First-principles data

[r²SCAN+rVV10] tetragonal In2AuAgS4(001) slab (I-42m): specific surface energy = 0.21 J m-2
[r2SCAN] rhombohedral WSc2B6(11-23) slab (R-3m): specific surface energy = 2.86 J m-2
[r2SCAN] Y2Sc4Si6O21 (P21/c): total magnetic moment per atom = 0.00 μB per atom
[r2SCAN] tetragonal YSiF(001) slab (P4/nmm): specific surface energy = 0.67 J m-2
[MPB, on r²SCAN+rVV10 with the gap of HSE06] LiSiB6 (Cmce): minimum wavelength for anomalous GVD in a waveguide = 646 nm
[r²SCAN, from the optical spectrum] rhombohedral ZnCuSe2 (R3m): intraband plasma energy ħω_p = 2.58 eV
[r²SCAN+U] Mg2Cr3VO8 (R-3m): ΔH_f = -2.63 eV per atom
[r2SCAN] MgZr3CN3 (Pm-3m): reflectance difference between polarizations at 633 nm = 0 points, imaginary part of the interband dielectric function averaged over 800–2500 nm = 5.4, average C_abs/V of a small sphere in water (λ = 700–1350 nm) = 19.8 μm² per μm³, average C_abs/V of a small sphere in water (λ = 400–700 nm) = 10.0 μm² per μm³
[r2SCAN] orthorhombic MgK2Sb (Cmcm) (remark: the magnetic order is undecided): total magnetic moment per atom = 0.24 μB per atom
[r²SCAN+U] trigonal V3Nb6O11 (P-3m1): modulus of elasticity in shear = 83 GPa, tensile modulus = 221 GPa
[HSE06] rhombohedral HoNaS2 (R-3m) (remark: 4f levels left out): computed minimum vertical gap between the valence and conduction bands = 4.11 eV
[r2SCAN] Ca2Cu3Zn8Al6 (Cmcm): cell volume per atom = 15.7 A^3/atom
[HSE06, with r²SCAN's spin-orbit correction] orthorhombic Zn5CdSe3S3 (Pmm2), wavelength: 405, thickness: 500, diameter: 20, bias: 1.2, gap: HSE06, bands: semilocal: computed photodiode E_g = 2.10 eV
[r²SCAN, with independent particles] monoclinic Ni4CoW2 (C2/m), gap: HSE06, wavelength: 365, period: 100, width: 30, height: 150: refractive index n of the film at 365 nm = 3.09, k_film(365 nm) = 3.96
[HSE06] rhombohedral AcKS2 (R-3m): computed minimum vertical gap between the valence and conduction bands = 3.92 eV, computed E_gap with SO coupling = 3.69 eV
[DD-r²SCANH with spin-orbit coupling] monoclinic SnGeO4 (P21/c): offset of the lowest direct gap above the band gap computed with DD-r²SCANH = 0.00 eV